Pt_Si–H complex near the Si(001)/Si₄O₅N₂ interface, distance from interface 1 into the Si: 3.4 Å
functional: hybrid DFT (HSE06)
remark: one site in one model
net spin moment of the cell at charge -1: 0.00 μ_B

interstitial Ga near a-SiO₂ on a-InGaZnO₄, model 2, 0.5 Å into the amorphous InGaZnO4 from interface 2, bonded to 5 O at charge +3, bonded to 1 In + 3 O at charge +1
functional: hybrid DFT (HSE06)
remark: one site in one model
net spin moment of the cell at charge +1: 0.00 μ_B
distance from the Ga atom to its nearest bonded neighbor, O, in the +1 charge state: 1.832 Å
intrinsic atomic orbital (IAO) partial charge of Ga in charge state +1: 0.65 e

Si on Hf's site near the interface of monoclinic HfO2(001) on amorphous SiO2, 1.3 Å into the monoclinic HfO2 from interface 1, at a site bonded to 7 O
functional: hybrid DFT (HSE06)
remark: one site in one model
net spin moment of the cell at charge -2: 0.00 μ_B
distance from the Si atom to its nearest bonded neighbor, O, in the -2 charge state: 1.671 Å
intrinsic atomic orbital (IAO) partial charge of Si in charge state -2: 0.83 e

interstitial H near the interface of pseudomorphic In0.5Ga0.5As on InP(001), 8.9 Å into the In0.5Ga0.5As from interface 1, bonded to 1 As at charge +1, bonded to 1 Ga at charge -1
functional: hybrid DFT (HSE06)
remark: one site in one model
net spin moment of the cell at charge +1: 0.00 μ_B
distance from the H atom to its nearest bonded neighbor, As, in the +1 charge state: 1.531 Å
intrinsic atomic orbital (IAO) partial charge of H in charge state +1: -0.04 e